Simulation summary

According to r2SCAN+rVV10, the reaction SiH3Cl(g) → SiH2Cl* + H* (dissociative adsorption) at facing atoms of two dimer rows (bare Si and bare Si) on clean Si(001)-2×1 (2.36 nm² cell) (remark: its k-points omit Γ, so the gap may be too wide) has a vacuum-aligned highest occupied eigenvalue of the initial slab of -5.35 eV and a lowest unoccupied eigenvalue of the slab prior to the step (E_vac = 0) of -4.77 eV.